AlInN2 (P3m1), ordered P3m1 structure with 12% unlike-atom pairs | HSE | calculated band gap: 0.87 eV; vs experiment: Al0.5In0.5N (alloy, wurtzite, P63mc): optical gap 2.56 eV (film, sputtered on sapphire, degenerate n-type 10^20-10^21 cm-3, Burstein-Moss shifted)
cubic strontium fluoride, (110)-plane biaxial strain: +1.2% | rSCAN | calculated band gap: 7.49 eV
CdSe6Sn5 (Cmm2), under uniaxial strain of +1% in the [010] direction | rVV10 | calculated band gap: 0.00 eV
Al3Cu (P4/mmm) | revTPSS | calculated band gap: 0.00 eV